Task: estimate the SCAN result for K3Li [Fm-3m].
Answer: volume 57 Å³/atom